Simulation summary

EAM (force field) predicts that Ti8Co3Ag (P4/mmm) has an elastic constant C44 of 73.58 GPa, a Poisson's ratio (Hill average) of 0.359, a longitudinal speed of sound in a polycrystal of 5.309 km/s, a transverse speed of sound in a polycrystal of 2.491 km/s and an elastic Debye temperature of 331.3 K.
PBEsol predicts that hexagonal HfTaAl intermetallic (P63/mmc, hexagonal) (in the unit cell of HfZrAl) has an elastic constant C44 of 49.93 GPa, a Poisson's ratio (Hill average) of 0.267, a longitudinal speed of sound in a polycrystal of 4.051 km/s, a transverse speed of sound in a polycrystal of 2.285 km/s and an elastic Debye temperature of 280.5 K.
SevenNet-l3i5 (machine-learned potential) predicts that Hg2Zn3Se4Te (R3m) has an elastic constant C44 of 14.33 GPa, a Poisson's ratio (Hill average) of 0.344, a longitudinal speed of sound in a polycrystal of 3.355 km/s, a transverse speed of sound in a polycrystal of 1.636 km/s and an elastic Debye temperature of 181.0 K.
PET-OMAD-S (machine-learned potential) predicts that tetragonal tin lead silicide (SnPb9Si2) (P-4m2, tetragonal) has an elastic constant C44 of 17.01 GPa, a Poisson's ratio (Hill average) of 0.341, a longitudinal speed of sound in a polycrystal of 2.559 km/s, a transverse speed of sound in a polycrystal of 1.258 km/s and an elastic Debye temperature of 126.6 K.
PET-OMat-S (machine-learned potential) gives tetragonal CaTaNbIr3 intermetallic (I4/mmm, tetragonal) an elastic constant C44 of 61.79 GPa, a Poisson's ratio (Hill average) of 0.326, a longitudinal speed of sound in a polycrystal of 3.892 km/s, a transverse speed of sound in a polycrystal of 1.978 km/s and an elastic Debye temperature of 254.2 K.
MACE-MPA-0 (machine-learned potential) predicts that tetragonal VCr5Sn2 intermetallic (P-4m2, tetragonal) has an elastic constant C44 of 18.95 GPa, a Poisson's ratio (Hill average) of 0.398, a longitudinal speed of sound in a polycrystal of 4.852 km/s, a transverse speed of sound in a polycrystal of 1.998 km/s and an elastic Debye temperature of 278.9 K.
PBEsol gives tetragonal Ag2HgGeS4 (I-42m, tetragonal) an elastic constant C44 of 23.48 GPa, a Poisson's ratio (Hill average) of 0.381, a longitudinal speed of sound in a polycrystal of 3.957 km/s, a transverse speed of sound in a polycrystal of 1.738 km/s and an elastic Debye temperature of 206.8 K.
SevenNet-0 (machine-learned potential) predicts that tetragonal CoCu8 intermetallic (I4/mmm, tetragonal) has an elastic constant C44 of 48.42 GPa, a Poisson's ratio (Hill average) of 0.380, a longitudinal speed of sound in a polycrystal of 4.614 km/s, a transverse speed of sound in a polycrystal of 2.027 km/s and an elastic Debye temperature of 299.9 K.
PBEsol gives cubic cesium rubidium chloride (Cs3RbCl4) (Im-3m, cubic) an elastic constant C44 of 8.96 GPa, a Poisson's ratio (Hill average) of 0.256, a longitudinal speed of sound in a polycrystal of 2.913 km/s, a transverse speed of sound in a polycrystal of 1.668 km/s and an elastic Debye temperature of 172.3 K.
PET-MAD-S 1.6 (machine-learned potential) predicts that Ga7PAs4Sb2 (R3m) has an elastic constant C44 of 34.21 GPa, a Poisson's ratio (Hill average) of 0.240, a Vickers hardness (empirical estimate) of 5.720 GPa, a longitudinal speed of sound in a polycrystal of 4.607 km/s, a transverse speed of sound in a polycrystal of 2.693 km/s and an elastic Debye temperature of 307.7 K.
PET-OMat-S (machine-learned potential) gives rhombohedral zinc indium aluminum telluride (Zn3InAlTe6) (R3, rhombohedral) an elastic constant C44 of 15.03 GPa, a Poisson's ratio (Hill average) of 0.253, a longitudinal speed of sound in a polycrystal of 3.183 km/s, a transverse speed of sound in a polycrystal of 1.829 km/s and an elastic Debye temperature of 190.1 K.
MACE-MPA-0 (machine-learned potential) gives rhombohedral gadolinium nickel gallium germanide (GdNiGa4Ge2) (R-3m, rhombohedral) an elastic constant C44 of 23.65 GPa, a Poisson's ratio (Hill average) of 0.314, a longitudinal speed of sound in a polycrystal of 3.930 km/s, a transverse speed of sound in a polycrystal of 2.046 km/s and an elastic Debye temperature of 254.6 K.
MACE-MPA-0 (machine-learned potential) gives BiNi2GaO6 (R3) an elastic constant C44 of 75.54 GPa, a Poisson's ratio (Hill average) of 0.309, a longitudinal speed of sound in a polycrystal of 6.176 km/s, a transverse speed of sound in a polycrystal of 3.247 km/s and an elastic Debye temperature of 482.8 K.
When Sn0.8Ge0.2Te (alloy, NaCl type, Fm-3m) is measured, the Debye temperature is 130 K (powder, effective value for Sn atoms, cubic phase, p-type, Mössbauer recoilless fraction). PBEsol gives tetragonal Sn4GeTe5 (I4/mmm, tetragonal) an elastic constant C44 of 15.91 GPa, a Poisson's ratio (Hill average) of 0.242, a longitudinal speed of sound in a polycrystal of 3.662 km/s, a transverse speed of sound in a polycrystal of 2.136 km/s and an elastic Debye temperature of 226.8 K.
PBEsol predicts that tetragonal NaMnAsO4 (I-4, tetragonal) has an elastic constant C44 of 20.99 GPa, a largest spin moment on one atom of 4.325 μB and a Poisson's ratio (Hill average) of 0.319.
r2SCAN+D3(BJ) predicts that rhombohedral CTe2 (R-3m, rhombohedral) has an elastic constant C44 of 1.23 GPa.